Computed values

With GFN1-xTB (tight binding), we obtain for ordered Si0.125Ge0.875 [P-43m, no. 215] (ε_biax = -0.8% in the (111) plane) an energy relative to the unstrained structure of 1.393 meV atom⁻¹ and an average in-plane stress (σ_xx + σ_yy)/2 (tensile > 0) of -1.163 GPa. Calculations on Mg3ZnO4 [C2/m] (-3.6% biaxial strain in the (001) plane) with PET-OMAD-S+D3(BJ) (machine-learned potential) yield an energy relative to the unstrained structure of 29.43 meV atom⁻¹ and an average in-plane stress (σ_xx + σ_yy)/2 (tensile > 0) of -15.14 GPa. With PET-OMat-S+D3(BJ) (machine-learned potential), we obtain for IIn [Cmcm, no. 63] ([010] axis strained uniaxially by -1.6%) an energy relative to the unstrained structure of 0.981 meV atom⁻¹ and a uniaxial stress σ (positive in tension) of -0.556 GPa. Calculations on C3NTa4 [Fmm2, no. 42] (+3.38% [100]/[010] shear strain) with PBE (remark: doubtful: it includes the strain energy of another functional's geometry) yield an energy relative to the unstrained structure of 5.530 meV atom⁻¹. With PBE+D3(BJ), we obtain for SnTe2 [Fd-3m, no. 227] (ε_biax = +1.5% in the (001) plane) (remark: doubtful) an energy relative to the unstrained structure of 1.056 meV atom⁻¹. With PET-OMAD-S (machine-learned potential), we obtain for Na2BaMgPNO8 [P3] (+3.6% uniaxial strain along [11-20], other dimensions held) an energy relative to the unstrained structure of 6.642 meV atom⁻¹ and a uniaxial stress σ (positive in tension) of 4.789 GPa. Calculations on WMo3S8 [Cm] (-1% uniaxial strain along [010]) with PET-OMAD-S+D3(BJ) (machine-learned potential) yield an energy relative to the unstrained structure of 1.204 meV atom⁻¹ and a uniaxial stress σ (positive in tension) of -2.368 GPa. Calculations on hexagonal Bi2Ge2Te5 [P-3m1, no. 164] (ε_biax = -1.5% in the (0001) plane) with rev-vdW-DF2 yield an energy relative to the unstrained structure of 3.340 meV atom⁻¹ and an average in-plane stress (σ_xx + σ_yy)/2 (tensile > 0) of -1.135 GPa. Calculations on O5SnW [Pm, no. 6] (ε_biax = +1.5% in the (010) plane) with r2SCAN yield an energy relative to the unstrained structure of 5.597 meV atom⁻¹ and an average in-plane stress (σ_xx + σ_yy)/2 (tensile > 0) of 4.534 GPa. With PET-OMat-S (machine-learned potential), we obtain for CoIn2Ni [P4/mmm, no. 123] (ε_biax = +2% in the (100) plane) an energy relative to the unstrained structure of 3.613 meV atom⁻¹ and an average in-plane stress (σ_xx + σ_yy)/2 (tensile > 0) of 1.940 GPa. With PBEsol, we obtain for Co3Ni3P2As4 [Cm] (+1.6% biaxial strain in the (010) plane, other dimensions held) (remark: doubtful) an energy relative to the unstrained structure of 7.124 meV atom⁻¹. With PBE+D3(BJ), we obtain for W3MoS8 [P-6m2] (-4.5% biaxial strain in the (0001) plane) an energy relative to the unstrained structure of 72.94 meV atom⁻¹ and an average in-plane stress (σ_xx + σ_yy)/2 (tensile > 0) of -16.00 GPa. Calculations on MoP4TaW2 [Cm, no. 8] (ε_biax = +1.6% in the (001) plane) with PET-OMAD-S (machine-learned potential) yield an energy relative to the unstrained structure of 9.790 meV atom⁻¹ and an average in-plane stress (σ_xx + σ_yy)/2 (tensile > 0) of 6.657 GPa. With MACE-MPA-0 (machine-learned potential), we obtain for ordered Cd0.5Zn0.5S [Cm, no. 8] ([001] axis strained uniaxially by +0.5%) an energy relative to the unstrained structure of 0.117 meV atom⁻¹ and a uniaxial stress σ (positive in tension) of 0.328 GPa. Calculations on ordered WS1.75Se0.25 [Pm, no. 6] (-2.4% biaxial strain parallel to (001), zero out-of-plane strain) with GFN1-xTB (tight binding) yield an energy relative to the unstrained structure of 15.51 meV atom⁻¹ and an average in-plane stress (σ_xx + σ_yy)/2 (tensile > 0) of -6.321 GPa. Calculations on Bi2TeI [R-3m] (-1.2% biaxial strain in the (0001) plane) with PET-MAD-S 1.6+D3(BJ) (machine-learned potential) yield an energy relative to the unstrained structure of 1.586 meV atom⁻¹ and an average in-plane stress (σ_xx + σ_yy)/2 (tensile > 0) of -0.558 GPa.